Simulation summary

According to DFT (r2SCAN), In3Ga3Sn (P63/m) has a states at the Fermi level of 0.44 per eV per atom. According to r2SCAN+rVV10, Bi₆CaSc₅ (C2/m, no. 12) has an interband ε2 (0.5 eV) of 4.0, an interband ε2 (0.75 eV) of 14, an interband ε2 (1 eV) of 19, an interband ε2 (1.25 eV) of 17, an interband ε2 (1.5 eV) of 15 and an interband ε2 (2 eV) of 15. According to DFT (r2SCAN), Ac₂CoSi₃ (Fmmm, no. 69) has a sizes of spin moments (with spin-orbit coupling, Co) of 1.26 μB. According to r2SCAN+rVV10, AsGe₃Te₃Y₈ (R3̄m, no. 166) has a states at Fermi level with spin-orbit coupling of 0.29 per eV per atom.